First-principles data

1. CH$_2$CHCHCO* → CHCHCHCO* + H* on Rh(211): harmonic transition-state theory on r2SCAN+rVV10//rev-vdW-DF2 (remark: the same calculation in rev-vdW-DF2 missed its lab check on barriers; the slab's lower magnetic state isn't used) log₁₀ of the forward rate constant k$_f$ (s⁻¹) at 200 °C 8.6, log₁₀ of the forward rate constant k$_f$ (s⁻¹) at 300 °C 9.4, log₁₀ of the forward rate constant k$_f$ (s⁻¹) at 400 °C 9.9, log10 of the reverse reaction rate per site in s⁻¹ at unit coverages and 300 °C 6.8, log10 of the reactive sticking coefficient at 300 °C 0.0
2. the reaction CH3CCH* → CH3CC* + H* on Si-terminated tetragonal MoSi2(112): harmonic transition-state theory on RPBE//rev-vdW-DF2 log₁₀ of the forward rate constant k$_f$ (s⁻¹) at 200 °C 4.3, log₁₀ of the forward rate constant k$_f$ (s⁻¹) at 300 °C 5.9, log₁₀ of the forward rate constant k$_f$ (s⁻¹) at 400 °C 7.0, log10 of the reactive sticking coefficient at 300 °C -1.6
3. cyclo[CH(O)CHCHCHCHCH](ad) → C$_6$H$_6$(ad) + O(ad) on molybdenum (321): harmonic transition-state theory on r2SCAN+rVV10//rev-vdW-DF2 (remark: the same calculation in rev-vdW-DF2 missed its lab check on barriers) log₁₀ of the forward rate constant k$_f$ (s⁻¹) at 200 °C 11.1, log₁₀ of the forward rate constant k$_f$ (s⁻¹) at 300 °C 11.6, log₁₀ of the forward rate constant k$_f$ (s⁻¹) at 400 °C 11.9, log10 of the reverse reaction rate per site in s⁻¹ at unit coverages and 300 °C -3.9
4. reaction Ru(cyclo[C(CH2CH2)CHCHCHCH])(EtCp)* → Ru(EtCp)* + cyclo[C(CH2CH2)CHCHCHCH]* on Ru(10-11): harmonic transition-state theory on RPBE//rev-vdW-DF2 log₁₀ of the forward rate constant k$_f$ (s⁻¹) at 200 °C 10.7, log₁₀ of the forward rate constant k$_f$ (s⁻¹) at 300 °C 11.1, log₁₀ of the forward rate constant k$_f$ (s⁻¹) at 400 °C 11.4, log10 of the reverse reaction rate per site in s⁻¹ at unit coverages and 300 °C 3.2
5. *AlH(CH$_3$)Br → *AlH(CH$_3$) + *Br on Al$_3$Ti(110) (Al-terminated): harmonic transition-state theory on RPBE//rev-vdW-DF2 log₁₀ of the forward rate constant k$_f$ (s⁻¹) at 200 °C 11.4, log₁₀ of the forward rate constant k$_f$ (s⁻¹) at 300 °C 11.6, log₁₀ of the forward rate constant k$_f$ (s⁻¹) at 400 °C 11.8, log10 of the reverse reaction rate per site in s⁻¹ at unit coverages and 300 °C 12.0, log10 of the reactive sticking coefficient at 300 °C 0.0
6. reaction Ir(CH2CHCCH2)(Cp)* → Ir(Cp)* + CH2CHCCH2* on Ir(211): harmonic transition-state theory on RPBE//rev-vdW-DF2 log₁₀ of the forward rate constant k$_f$ (s⁻¹) at 200 °C 11.5, log₁₀ of the forward rate constant k$_f$ (s⁻¹) at 300 °C 11.9, log₁₀ of the forward rate constant k$_f$ (s⁻¹) at 400 °C 12.2, log10 of the reverse reaction rate per site in s⁻¹ at unit coverages and 300 °C 7.2
7. the reaction cyclo[CH2CH2CH2CH2CH2]* → cyclo[CH2CH2CH2CH2CH]* + H* on Si-terminated C49-TiSi2(021) (axes a < c < b): harmonic transition-state theory on optB88-vdW//rev-vdW-DF2 (remark: the same calculation in rev-vdW-DF2 missed its lab check on barriers) log₁₀ of the forward rate constant k$_f$ (s⁻¹) at 200 °C -1.6, log₁₀ of the forward rate constant k$_f$ (s⁻¹) at 300 °C 0.8, log₁₀ of the forward rate constant k$_f$ (s⁻¹) at 400 °C 2.5, log10 of the reverse reaction rate per site in s⁻¹ at unit coverages and 300 °C -2.5, log10 of the reactive sticking coefficient at 300 °C -10.9
8. reaction TiCp(NH)Cl* → TiCpNCl* + H* on N/Ti-terminated TiN(100): harmonic transition-state theory on rev-vdW-DF2 (remark: this method missed its lab check on barriers) log₁₀ of the forward rate constant k$_f$ (s⁻¹) at 200 °C -1.8, log₁₀ of the forward rate constant k$_f$ (s⁻¹) at 300 °C 0.7, log₁₀ of the forward rate constant k$_f$ (s⁻¹) at 400 °C 2.5, log10 of the reverse reaction rate per site in s⁻¹ at unit coverages and 300 °C 8.4
9. bond scission in Ta(NH$_2$)I$_2$* to give TaI$_2$* and NH$_2$* on the N-terminated ε-TaN(10$\bar{1}$1) slab: harmonic transition-state theory on RPBE//rev-vdW-DF2 log₁₀ of the forward rate constant k$_f$ (s⁻¹) at 200 °C 5.0, log₁₀ of the forward rate constant k$_f$ (s⁻¹) at 300 °C 6.4, log₁₀ of the forward rate constant k$_f$ (s⁻¹) at 400 °C 7.4, log10 of the reverse reaction rate per site in s⁻¹ at unit coverages and 300 °C 5.2
10. CH$_2$C(O)CHC(CH)O* → CH$_2$C(O)CHC(C)O* + H* on Co(0001): harmonic transition-state theory on rev-vdW-DF2 (remark: this method missed its lab check on barriers) log₁₀ of the forward rate constant k$_f$ (s⁻¹) at 200 °C 7.7, log₁₀ of the forward rate constant k$_f$ (s⁻¹) at 300 °C 8.7, log₁₀ of the forward rate constant k$_f$ (s⁻¹) at 400 °C 9.4, log10 of the reverse reaction rate per site in s⁻¹ at unit coverages and 300 °C 8.7
11. elementary step H$_2$O* → OH* + H* at the Ni/Si-terminated (111) surface of NiSi: harmonic transition-state theory on RPBE//rev-vdW-DF2 log₁₀ of the forward rate constant k$_f$ (s⁻¹) at 200 °C 10.2, log₁₀ of the forward rate constant k$_f$ (s⁻¹) at 300 °C 10.5, log₁₀ of the forward rate constant k$_f$ (s⁻¹) at 400 °C 10.8, log10 of the reverse reaction rate per site in s⁻¹ at unit coverages and 300 °C -2.6, log10 of the reactive sticking coefficient at 300 °C -3.7
12. elementary step CH$_3$C(CH$_3$)CH$_3$* + * → CH$_3$C(CH$_2$)CH$_3$* + H* on tetragonal WSi$_2$(112) with Si termination: harmonic transition-state theory on RPBE//rev-vdW-DF2 log₁₀ of the forward rate constant k$_f$ (s⁻¹) at 200 °C -7.3, log₁₀ of the forward rate constant k$_f$ (s⁻¹) at 300 °C -3.9, log₁₀ of the forward rate constant k$_f$ (s⁻¹) at 400 °C -1.5, log10 of the reverse reaction rate per site in s⁻¹ at unit coverages and 300 °C -1.1
13. CH$_3$C* → CH$_2$C* + H* on Pt(111): harmonic transition-state theory on optB88-vdW//rev-vdW-DF2 (remark: the same calculation in rev-vdW-DF2 missed its lab check on barriers) log₁₀ of the forward rate constant k$_f$ (s⁻¹) at 200 °C 0.9, log₁₀ of the forward rate constant k$_f$ (s⁻¹) at 300 °C 3.0, log₁₀ of the forward rate constant k$_f$ (s⁻¹) at 400 °C 4.5, log10 of the reverse reaction rate per site in s⁻¹ at unit coverages and 300 °C 6.3
14. decomposition of surface-bound SiI$_3$CH$_3$ to surface-bound CH$_3$ and SiI$_3$ on silicon-terminated Mo$_3$Si(110): harmonic transition-state theory on optB88-vdW//rev-vdW-DF2 (remark: the same calculation in rev-vdW-DF2 missed its lab check on barriers) log₁₀ of the forward rate constant k$_f$ (s⁻¹) at 200 °C -4.0, log₁₀ of the forward rate constant k$_f$ (s⁻¹) at 300 °C -1.0, log₁₀ of the forward rate constant k$_f$ (s⁻¹) at 400 °C 1.1, log10 of the reverse reaction rate per site in s⁻¹ at unit coverages and 300 °C -2.6, log10 of the reactive sticking coefficient at 300 °C -0.2
15. elementary step Ta((CH$_3$)$_3$CN)_ad → Ta_ad + (CH$_3$)$_3$CN_ad on aluminum-terminated Al$_3$Ta(110): harmonic transition-state theory on RPBE//rev-vdW-DF2 (remark: the saddle has no imaginary mode on a rigid slab; a much lower path may exist; an earlier saddle may be higher) log₁₀ of the forward rate constant k$_f$ (s⁻¹) at 200 °C -9.9, log₁₀ of the forward rate constant k$_f$ (s⁻¹) at 300 °C -6.2, log₁₀ of the forward rate constant k$_f$ (s⁻¹) at 400 °C -3.7, log10 of the reverse reaction rate per site in s⁻¹ at unit coverages and 300 °C 3.2
16. reaction Sc(CH3NC(CH3)NCH2)* → Sc* + CH3NC(CH3)NCH2* on Al/Sc-terminated Al3Sc(111) precovered with 12.1 N per nm², 1.16 nm² cell: harmonic transition-state theory on RPBE//rev-vdW-DF2 (remark: the surface itself rearranges; the layer rearranges into a lower form than its reference; the layer has a lower arrangement that the search missed; counts from the reactant's rearranged layer; the top may be too high, as its layer is in a higher form than the reactant's; may include a further rebuilding of the surface; only an estimate, as no saddle converged) log₁₀ of the forward rate constant k$_f$ (s⁻¹) at 200 °C -6.2, log₁₀ of the forward rate constant k$_f$ (s⁻¹) at 300 °C -2.8, log₁₀ of the forward rate constant k$_f$ (s⁻¹) at 400 °C -0.4
17. COOH* ⟶ CO* + OH* dissociation on the mixed Ru/Si-terminated (110) facet of RuSi (CsCl type): harmonic transition-state theory on r2SCAN+rVV10//rev-vdW-DF2 (remark: the same calculation in rev-vdW-DF2 missed its lab check on barriers) log₁₀ of the forward rate constant k$_f$ (s⁻¹) at 200 °C 10.4, log₁₀ of the forward rate constant k$_f$ (s⁻¹) at 300 °C 11.0, log₁₀ of the forward rate constant k$_f$ (s⁻¹) at 400 °C 11.5, log10 of the reverse reaction rate per site in s⁻¹ at unit coverages and 300 °C 0.8
18. the reaction CH3Cl* → CH3* + Cl* on Al/Ni-terminated NiAl(110): harmonic transition-state theory on rev-vdW-DF2 (remark: this method missed its lab check on barriers) log₁₀ of the forward rate constant k$_f$ (s⁻¹) at 200 °C 5.3, log₁₀ of the forward rate constant k$_f$ (s⁻¹) at 300 °C 6.7, log₁₀ of the forward rate constant k$_f$ (s⁻¹) at 400 °C 7.8, log10 of the reverse reaction rate per site in s⁻¹ at unit coverages and 300 °C 0.6, log10 of the reactive sticking coefficient at 300 °C -5.2
19. bond scission in SiHCl$_3$* yielding SiCl$_3$* + H* on Si-terminated TiSi(210) (axes chosen so that b < c < a): harmonic transition-state theory on r2SCAN+rVV10//rev-vdW-DF2 (remark: the same calculation in rev-vdW-DF2 missed its lab check on barriers) log₁₀ of the forward rate constant k$_f$ (s⁻¹) at 200 °C 12.9, log₁₀ of the forward rate constant k$_f$ (s⁻¹) at 300 °C 12.9, log₁₀ of the forward rate constant k$_f$ (s⁻¹) at 400 °C 12.9, log10 of the reverse reaction rate per site in s⁻¹ at unit coverages and 300 °C 9.7, log10 of the reactive sticking coefficient at 300 °C 0.0
20. the reaction Al(N(CH3)2)2Cl* → Al(N(CH3)2)Cl* + N(CH3)2* on Al-terminated RuAl(100): harmonic transition-state theory on RPBE//rev-vdW-DF2 log₁₀ of the forward rate constant k$_f$ (s⁻¹) at 200 °C 4.9, log₁₀ of the forward rate constant k$_f$ (s⁻¹) at 300 °C 6.4, log₁₀ of the forward rate constant k$_f$ (s⁻¹) at 400 °C 7.5, log10 of the reverse reaction rate per site in s⁻¹ at unit coverages and 300 °C 10.1, log10 of the reactive sticking coefficient at 300 °C -0.6
21. the reaction Mo(NH2)(CO)3* → Mo(NH)(CO)3* + H* on Mo/N-terminated β-Mo2N(001): harmonic transition-state theory on RPBE//rev-vdW-DF2 log₁₀ of the forward rate constant k$_f$ (s⁻¹) at 200 °C 2.0, log₁₀ of the forward rate constant k$_f$ (s⁻¹) at 300 °C 4.0, log₁₀ of the forward rate constant k$_f$ (s⁻¹) at 400 °C 5.4, log10 of the reverse reaction rate per site in s⁻¹ at unit coverages and 300 °C 2.4
22. elementary step COH* → OH* + C* on TaSi$_2$(10$\bar{1}$2) with Si termination: harmonic transition-state theory on r2SCAN+rVV10//rev-vdW-DF2 (remark: the same calculation in rev-vdW-DF2 missed its lab check on barriers) log₁₀ of the forward rate constant k$_f$ (s⁻¹) at 200 °C 5.6, log₁₀ of the forward rate constant k$_f$ (s⁻¹) at 300 °C 6.8, log₁₀ of the forward rate constant k$_f$ (s⁻¹) at 400 °C 7.6
23. the reaction CH2NH* → CH2N* + H* on Si-terminated ZrSi2(021) (axes c < a < b): harmonic transition-state theory on RPBE//rev-vdW-DF2 log₁₀ of the forward rate constant k$_f$ (s⁻¹) at 200 °C 1.6, log₁₀ of the forward rate constant k$_f$ (s⁻¹) at 300 °C 3.7, log₁₀ of the forward rate constant k$_f$ (s⁻¹) at 400 °C 5.2, log10 of the reverse reaction rate per site in s⁻¹ at unit coverages and 300 °C 0.2, log10 of the reactive sticking coefficient at 300 °C -4.6
24. AlH(CH$_3$)$_2$* + TiF$_4$* ⟶ AlH(CH$_3$)$_2$F* + TiF$_3$* step at the Al-terminated γ-TiAl (110) slab: harmonic transition-state theory on optB88-vdW//rev-vdW-DF2 (remark: the same calculation in rev-vdW-DF2 missed its lab check on barriers) log₁₀(k$_1$/s⁻¹), forward step, per site with θ = 1 for each adsorbed reactant, T = 200 °C 7.0, log₁₀(k$_1$/s⁻¹), forward step, per site with θ = 1 for each adsorbed reactant, T = 300 °C 8.2, log₁₀(k$_1$/s⁻¹), forward step, per site with θ = 1 for each adsorbed reactant, T = 400 °C 9.0, log10 of the reverse reaction rate per site in s⁻¹ at unit coverages and 300 °C 10.7